Experiment gives AlAs (F-43m) an ionisation energy of 6 eV. Within DFT (PBE), the (110) surface of zinc-blende AlAs (F-43m) (8.1 Å film) is found to have an ionization potential (IP) of 5.36 eV.
Within SevenNet-l3i5 (machine-learned potential), RuCuAl$_4$ (P2$_1$/m) is found to have a formation energy of -0.33 eV per atom.
The (10$\bar{1}$0) surface of Mg$_5$In (P$\bar{6}$2m) (14.4 Å film) was studied in DFT (PBE) (remark: doubtful), where its mean density of states in a window of roughly ±0.2 eV centred on E$_F$ equals 0.502 states/eV per atom.
Within PET-OMAD-S+D3(BJ) (machine-learned potential), ordered W$_{0.5}$Mo$_{0.5}$Se$_{1.5}$Te$_{0.5}$ (Pmn2$_1$) is found to have a bulk modulus B$_0$ of 70 GPa.
Experimentally, VC (Fm-3m) has a work function of 3.85 eV (298 K). The (001) surface of B1 vanadium carbide (22.6 Å film) was studied in DFT (PBEsol), where its work function Φ equals 4.32 eV.
Within DFT (PBEsol), Sc$_3$PO$_7$ (R3m) (remark: doubtful: it includes the strain energy of another functional's geometry) is found to have a formation energy of -3.23 eV per atom.
Within DFT (r2SCAN), Cu on the Zn site (CuZn) in rutile-type zinc fluoride (1 in 8) is found to have a ΔE$_{sub}$ of 2.43 eV.
Ru$_5$Pt (Pmmn) was studied in DFT (r2SCAN), where its a-axis lattice constant equals 2.724 Å, its cell length b equals 12.93 Å and its c-axis lattice parameter equals 4.712 Å.
Within DFT (LDA), the (11-20) surface of Si4C (R3m) (3.5 Å film) is found to have an ionization potential (IP) of 5.21 eV.
Within PBE+D3(BJ), a sheet of Sb2Te3 (R-3m) (1 layer) is found to have a cleavage energy of 0.49 J/m2.
Within MACE-MPA-0 (machine-learned potential), TiVMo$_6$N$_8$ (P$\bar{3}$m1) is found to have a formation energy of -0.58 eV per atom.
Within PET-MAD-S 1.6 (machine-learned potential), the (001) surface of niobium monohydride (I4/mmm) (11.8 Å film) is found to have an E$_{surf}$ of 2.63 J/m2.
Within DFT (PBEsol), As substituting for Se in LaCuOSe (P4/nmm) (1 in 8) (remark: doubtful: it includes the strain energy of another functional's geometry) is found to have a ΔE$_{sub}$ of 1.15 eV.
As measured, SiO2 (P3221) has a = 4.914, c = 5.405 Å (α-quartz) and a density of 2.65 g/cm³ (β-quartz (low-temperature, trigonal), 298 K). Within DFT (PBEsol), quartz (silica) (P3$_2$21) is found to have an a-axis lattice constant of 4.958 Å, a c-axis lattice parameter of 5.452 Å, a calculated density of 2.579 g cm⁻³, a nearest-neighbor distance averaged over all atoms of 1.621 Å and a shortest nearest-neighbor distance of 1.621 Å.
The (110) surface of zinc-blende Si$_{0.5}$Ge$_{0.5}$ (7.9 Å film, hydrogen-capped) was studied in DFT (r2SCAN), where its electron affinity χ equals 3.23 eV.
A free-standing 2D crystal of ordered W$_{0.5}$Mo$_{0.5}$O$_3$ (Pmc2$_1$) (2 layers) was studied in HSE06@PBE (remark: doubtful), where its electron affinity χ equals 7.73 eV.